Compound	Space group	Case	Method	Remark	Result
NiAs₂O₆	P3̄1m, no. 162	-	Boltzmann equation in the hybrid HSE06	without scattering by spins	κL anisotropy (max/min) at room temperature from the HSE06 phonon BTE 1.92; lowest directional lattice thermal conductivity at room temperature from the Boltzmann transport equation with HSE06 13.17 W/(m K); average lattice thermal conductivity at room temperature (HSE06) 21.26 W/(m K)
CdZnGe2As4	I-4	-	Boltzmann equation in r²SCAN+rVV10	-	ratio of κL in the most conductive direction to that in the least conductive at room temperature (Boltzmann transport, r²SCAN) 1.02; lattice contribution to the thermal conductivity along the least conducting axis at room temperature, calculated by solving the BTE with the r²SCAN functional 9.93 W/(m K); mean phonon Γ/ω (r2SCAN+vdW, 300 K) 1.1 %; orientation-averaged phonon thermal conductivity at room temperature from r²SCAN Boltzmann transport calculations 9.99 W/(m K)
VTaC₂	R3̄m, no. 166	-	r²SCAN	-	ΔHf -0.58 eV atom⁻¹
(301)-oriented Mg₈Ca surface	I4/mmm, no. 139	-	r²SCAN	-	electron work function 3.62 eV
PbBa	Cmcm, no. 63	-	r²SCAN	-	minimum directional plasma frequency 1.06 eV; maximum directional plasma frequency ωp,max 2.77 eV; plasma frequency for light polarized along a 2.22 eV; ωp (E ∥ b) 1.06 eV; c-axis plasma frequency 2.77 eV; vF (rms) 5.19 10⁵ m/s
Mg3Rh4Cd	R-3m	(11-23) surface	r²SCAN	-	γ_surf 1.76 J m-2
VBa₂O₄	P2₁/c, no. 14	-	r²SCAN+U	without LO-TO splitting	highest optical phonon frequency at Γ 762 cm-1
Rb2ZnSnTe4	I-42m	-	r²SCAN+rVV10	-	net magnetic moment μ 0.00 μ_B/atom